Simulation summary

HfTi2SiO8 in Cmmm | PBEsol0 | calculated electronic band gap 4.06 eV
Mg5Y3 in Cmmm, neutral interstitial Mg, Y-rich case, periodic cell with 32 atoms | BEEF-vdW (remark: doubtful: it includes the strain energy of another functional's geometry) | formation energy E_f 1.62 eV
KBiSSe (11-20) surface in R3m, 10.4 Å thick | GGA-PBEsol | CBM depth below vacuum 3.24 eV
Mg3Y3PdGa2 in P31m, neutral Mg-on-Ga antisite, 27-atom cell | OFR2 | near-Fermi-level density of states (DOS, window half-width ≈ 0.4 eV) 0.734 states/eV per atom
CrBr2 (001) surface in P4_2/mnm, 3.7 Å thick | HISS | net magnetization 1.33 μB/atom
AgCu (100) surface in P4/nmm, 4.3 Å thick | r²SCAN | average distance from each atom to its closest neighbor 2.569 Å | film thickness (nucleus to nucleus) 2.942 Å | closest atom–atom distance 2.410 Å
MnRuCoSi in F-43m, neutral Co on the Ru site, 32 atoms/cell | mBEEF | near-Fermi-level density of states (DOS, window half-width ≈ 0.4 eV) 0.500 states/eV per atom | spin polarization near EF 80.63 % | total magnetic moment per cell 33.14 μ_B | largest local magnetic moment (spin contribution) 3.277 μ_B
RuRh2NiAl4 (110) surface in P4mm, 10.5 Å thick | r²SCAN | near-Fermi-level density of states (DOS, window half-width ≈ 0.2 eV) 0.359 states/eV per atom
MgY3Sc3Se8 in R-3m | HSE | near-Fermi-level density of states (DOS, window half-width ≈ 0.4 eV) 0.244 states/eV per atom
Ca3PdIn3Ge2 (10-10) surface in P-62m, 18.9 Å thick | r2SCAN+SOC (remark: doubtful) | near-Fermi-level density of states (DOS, window half-width ≈ 0.2 eV) 0.406 states/eV per atom
ordered Sr0.5Ca1.5Zn (110) surface in P4mm, 7.9 Å thick | optPBE-vdW (remark: doubtful) | near-Fermi-level density of states (DOS, window half-width ≈ 0.2 eV) 0.948 states/eV per atom
Ba3Ca3AsP5 in R3 | MACE-MPA-0 (machine-learned potential) | heat of formation -1.04 eV atom⁻¹